First-principles data

HfI4 on θ-TaN(0001), clean Ta-terminated slab, coverage 1.12 per nm², intact by rev-vdW-DF2 (remark: partly dissociated, with a bond stretched by over 18%; the surface is metastable, as it has a lower form) → shortest bond from adsorbate Hf to surface Ta 2.78 angstrom